Calculated properties

rhombohedral Si2CGe (R3m), neutral point defect Si_Ge (site 1 of 2), 32-atom cell by rSCAN → electronic DOS in a window of about ±0.4 eV centered on the Fermi energy 0.179 states/eV per atom
rhombohedral BAlAsSb (R3m), (11-20)-oriented surface, 7.7 Å film by DFT (r2SCAN) → ionization potential 5.17 eV
monoclinic TaSnTe4 (P2/m) by revPBE → electronic DOS in a window of about ±0.2 eV centered on the Fermi energy 0.420 states/eV per atom
Ba2HfZrSO5 (Imma) by DFT-PBE → enthalpy of formation -3.00 eV/atom
trigonal Ga2AlPAs2 (P3m1), (11-20)-oriented surface, 4.0 Å film by PET-OMAD-S (machine-learned potential) → surface energy per unit area 0.63 J/m²
orthorhombic PtPdZn2 (Cmcm), (001)-oriented surface, 4.0 Å film by DFT-PBEsol → surface energy per unit area 1.69 J/m²
PbSnSb2 (P-6m2), (11-20) surface, 7.7 Å film by DFT (LDA) → mean nearest-neighbour (NN) spacing 2.911 Å, separation of the film's two opposite outermost atomic planes 5.428 Å, closest atom–atom distance 2.855 Å
zincblende HfC, (110)-oriented surface, 3.6 Å film by DFT-PBE → surface energy per unit area 1.91 J/m²; vs measured: HfC (phase not stated): mean surface energy = 2.13 J/m² (1723 K, multiphase equilibrium)